Calculated properties

With r2SCAN+rVV10, we obtain for RbMnTe$_2$ (I-4m2, No. 119) a rubidium electric field gradient (V$_{zz}$) of -1.09 ×10²¹ V/m², an asymmetry parameter η of the Rb EFG tensor of 0.00, a magnitude of e²qQ/h at the Rb site of 3.50 MHz, a highest NQR transition frequency for Rb of 1.75 MHz, a manganese electric field gradient (V$_{zz}$) of 0.87 ×10²¹ V/m² and an asymmetry parameter η of the Mn EFG tensor of 0.00.
Calculations on CsSnPO$_4$ (Pnma, No. 62) with r²SCAN yield a phosphorus electric field gradient (V$_{zz}$) of -2.73 ×10²¹ V/m² and an asymmetry parameter η of the P EFG tensor of 0.58.
Calculations on C$_{32}$H$_{26}$N$_2$O$_{12}$ (P-1, No. 2) with r2SCAN+rVV10 yield a nitrogen electric field gradient (V$_{zz}$) of -8.04 ×10²¹ V/m², an asymmetry parameter η of the N EFG tensor of 0.28, a magnitude of e²qQ/h at the N site of 3.98 MHz and a highest NQR transition frequency for N of 3.26 MHz.
Calculations on NaEuVO$_4$ (Cmcm, No. 63) with r²SCAN yield a sodium electric field gradient (V$_{zz}$) of -1.36 ×10²¹ V/m², an asymmetry parameter η of the Na EFG tensor of 0.48, a magnitude of e²qQ/h at the Na site of 3.43 MHz, a highest NQR transition frequency for Na of 1.78 MHz, a europium electric field gradient (V$_{zz}$) of 6.22 ×10²¹ V/m² and an asymmetry parameter η of the Eu EFG tensor of 0.12.